Computed values

Within r2SCAN+rVV10, a polar o-phase (Pca21) HfO2 (001) film with 4 layers of metal ions and vacuum on both sides (2 adsorbed H2O per face in a 26 Å² cell, negative face given 1 H⁺ taken from the positive face, polar direction c) (remark: not checked against measurements) is found to have an average bond length d_avg of O coordinated to 3 metal atoms at the surface with negative polarization charge of 2.09 angstrom, a mean atoms-in-molecules (AIM) charge per O atom bonded to 3 cations at the negative (P−) polar face of -1.31 e, an average bond length d_avg of O coordinated to 4 metal atoms at the surface with negative polarization charge of 2.18 angstrom, a mean atoms-in-molecules (AIM) charge per O atom bonded to 4 cations at the negative (P−) polar face of -1.34 e, an average M–OH bond length for OH attached to 1 metal center at the P− surface of 2.14 angstrom and a mean q_Bader of OH bound to 1 cation (P− surface) of -0.69 e. a free-standing (101) film of 5 cation layers cut from tetragonal (P42/nmc) Hf0.5Zr0.5O2 (indexed on a 3.6 × 3.6 × 5.2 Å cell, Hf and Zr in alternate planes, with 6 H2O taken up on each face per 45 Å² cell) was studied in r2SCAN+rVV10 (remark: not checked against measurements; some molecules are loosely bound and turn easily; sensitive to the arrangement of H), where its average bond length of 3-fold coordinated O at the surface with the lower vacuum level equals 2.08 angstrom, its average net charge from Bader partitioning for oxygen bonded to 3 cations at the surface with the lower vacuum energy level equals -1.29 e, its average bond length of 4-fold coordinated O at the surface with the lower vacuum level equals 2.24 angstrom, its average net charge from Bader partitioning for oxygen bonded to 4 cations at the surface with the lower vacuum energy level equals -1.33 e, its average bond length of 1-fold cation-coordinated OH at the termination with the lower vacuum level equals 2.11 angstrom and its average net Bader charge of OH with 1 cation neighbor at the lower-vacuum-level surface equals -0.69 e.